First-principles data

| crystal | space group | theory | remark | result |
|---|---|---|---|---|
| FeSbO₄ | Cmmm | DFT (PBEsol) | doubtful: it relaxed to a cell whose proportions differ from the given one's by over 8% | mean density of states in a window of roughly ±0.4 eV centred on EF 0.390 states/eV per atom; spin polarization near the Fermi level -45.94 %; shear modulus (VRH average) 84.87 GPa; Young's modulus E in the Hill approximation 219.6 GPa; largest single-site spin moment (m_max) 3.633 μB; Poisson's ratio νH in the Hill approximation 0.294 |
| AlAu₆Pd₂ | C2/m | r2SCAN meta-GGA | - | formation enthalpy -0.24 eV atom⁻¹ |